First-principles data

Crystal & Space group & Method & Shear modulus of elasticity [GPa] & Young modulus [GPa] & Poisson's ratio σ & Calculated density [g/cm³] & Bulk modulus [GPa] & Universal elastic anisotropy index \\
\hline
TaW3 & R-3m & r²SCAN & 131 & 341 & 0.30 & 18.6 & 291 & 0.09 \\
potassium nickel trichloride & P63cm & r²SCAN+U & 9.1 & 23.9 & 0.31 & 2.81 & 20.8 & 1.3 \\
Ba2BiScO6 & Fm-3m & r²SCAN & 88.6 & 219 & 0.24 & 7.04 & 138 & 0.00 \\
SrPtAl3 & I4mm & r²SCAN & 41.1 & 105 & 0.28 & 5.82 & 80.2 & 0.26 \\